DFT results

| compound | case | method | remark | result |
|---|---|---|---|---|
| ordered monolayer of NbOI2-type NbOClBr with alternating Cl and Br bridges whose metals pair up across Cl | row-wise antipolar order (alternate rows of unit cells flipped), polar-phase lattice constants | DFT-r2SCAN | not checked against measurements | energy change on going from the polar form to this one 0.8 meV per 8-atom cell |
| surface-hydroxylated m-HfO2(-111) (2.3 OH_t and 2.3 OH_br per nm²) | Sn atom (in C6H18N3Sn; bonded to 3 N, and to 2 O of the surface) of the adsorbed product of the step O-H* + Sn(NMe2)4 → O-Sn(NMe2)3* + HNMe2, adsorbate coverage of 0.76 per nm² | PBEsol ΔSCF on r2SCAN+rVV10 geometries | its lab check passed, but had no case like this; its calibration, in a metal, may not carry over; the product may have lower forms | E_B(Sn 3d5/2) (adsorbate-free surface E_vac = 0, calibrated to one experimental line) 491.16 eV |